First-principles data

When the reaction SiH3* → SiH2* + H* (further dissociation; following SiH4 → SiH3* + H*; the grafted Si is bonded to three Ru of the surface) on bare Ru(0001) (1.01 nm² cell) is calculated with r2SCAN+rVV10 (remark: not checked against measurements; other bonds change too; the initial surface has a lower form), the E_rxn is -0.25 eV. We ran r2SCAN+rVV10 on the reaction N-H* + Si2Cl6 → N-Si(SiCl3)Cl2* + HCl (first ligand exchange; SiCl3 = trichlorosilyl) on β-Si3N4(0001) with 6.0 NH2 and 6.0 NH per nm² (1.50 nm² cell) (remark: not checked against measurements; other bonds change too) and found that its reaction energy with both reactants and products at infinite separation is -0.33 eV, its reaction energy from separated reactants to adsorbed products, before desorption is -1.24 eV and its energy of desorption of the gaseous product is 0.92 eV. We ran r2SCAN+rVV10 on the reaction PhCOOH → C7H5O2* + H* (by O-H scission, opening one of the surface's Si-O bonds; PhCOOH = benzoic acid) on methylated amorphous SiO2 (a model of SiOCH), with 2.8 Si-CH3 and 1.4 OH per nm² (1.45 nm² cell) (remark: not checked against measurements; one patch of a glass that a learned potential made; the slab may have a lower form) and found that its energy of the adsorbed products relative to the separated reactants is 0.01 eV. We ran RPBE//rev-vdW-DF2 on the reaction SiH2SiH2* → 2 SiH2* on Si/Ti-terminated C54-TiSi2(131) (axes a < b < c) (remark: not checked against measurements) and found that its surface reaction energy ΔE, each adsorbate in its own cell is -0.90 eV.